DFT results

When the SrRhCoAs$_2$ (100) surface in No. 119 (slab thickness = 5.9 Å) is calculated with HSE06, the electronic DOS in a window of about ±0.2 eV centered on the Fermi energy is 0.449 states/eV per atom.
When PtAg$_3$ in No. 187 is calculated with PBEsol, the electronic DOS in a window of about ±0.4 eV centered on the Fermi energy is 0.333 states/eV per atom.
When the Sr$_8$Ca (101) surface in No. 139 (slab thickness = 10.6 Å) is calculated with HSE06 (remark: doubtful: it includes the strain energy of another functional's geometry), the surface energy σ is 0.40 J m-2.
When Rh$_5$Ni in No. 123 is calculated with SevenNet-l3i5 (machine-learned potential), the volume is 13.8 Å³/atom.
We ran r²SCAN on the point defect V$_{Y}^{×}$ in Na$_2$YScSe$_4$ in No. 10 (cell size N$_{atoms}$ = 32) and found that its mean radial shift ⟨Δr⟩ of the defect's first neighbours (negative if inward) is -0.044 Å and its max. displacement of host atoms is 0.151 Å.
When Y$_3$Si$_2$ in No. 127 is calculated with MS-PBEl, the electronic DOS in a window of about ±0.4 eV centered on the Fermi energy is 0.746 states/eV per atom.
Experiment gives bulk WMoC2 (hexagonal, P-6m2) a band gap of 0 eV (a metal, no gap). When the (100) surface of WMoC2 in Imm2 (7.2 Å film) is calculated with EV93, the computed bandgap is 0.00 eV.
When a neutral Te vacancy in NiTeS2 in R-3m (28-atom cell, from the pure elements) is calculated with PBEsol, the E$_f$ is -0.21 eV.